Calculated properties

Task: estimate the ωB97M-V with measured sublimation enthalpies result for the reaction MoOCl4(g) + 2 Al(CH3)3(g) → Mo(cr) + 2 Al(CH3)Cl2(g) + CO(g) + 3 CH4(g) (remark: this method missed its lab check).
Answer: reaction enthalpy at 298 K -5.85 eV

Task: estimate the ωB97M-V with measured sublimation enthalpies and rev-vdW-DF2's formation energy of the solid result for the reaction TiCpCl3(g) + 7/6 Si3H8(g) → TiSi2(s) + 3/2 SiCl2(g) + 5/2 C2H4(g) + 13/6 H2(g) (remark: this method missed its lab check).
Answer: reaction enthalpy at 298 K 1.29 eV

Task: estimate the ωB97M-V with measured sublimation enthalpies result for the reaction Ni(Me-amd)2(g) + 2 SiH(CH3)3(g) → Ni(s) + 2 [CH3][N]1[SiH]2[N]([CH3])[C]12[CH3](g) + 3 C2H6(g) (Me-amd: N,N'-dimethylacetamidinate) (remark: this method missed its lab check).
Answer: reaction enthalpy at 298 K 1.28 eV

Task: estimate the ωB97M(2) with measured sublimation enthalpies result for the reaction Cu(acac)2(g) + 2 AlH3(N(CH3)3)(g) → Cu(s) + 2 AlH2(acac)(g) + 2 N(CH3)3(g) + H2(g) (acac: acetylacetonate) (remark: the same calculation in ωB97M-V missed its lab check).
Answer: reaction enthalpy at 298 K -3.20 eV